Calculated properties

| Compound | Functional | Shortest Ru(adsorbate)–Ru(surface) bond length [Å] | d(C_ads–Ru_surf), shortest [Å] | d(O_ads–Ru_surf), shortest [Å] | Longest ruthenium-carbon bond length in the adsorbate [Å] | Longest C-C bond length in the adsorbate [Å] | C-O bond length of the adsorbed species [Å] |
|---|---|---|---|---|---|---|---|
| RuCp(CO) adsorbed on Ru(10-11) | rev-vdW-DF2 | 2.58 | 2.17 | 2.17 | 2.27 | 1.44 | 1.26 |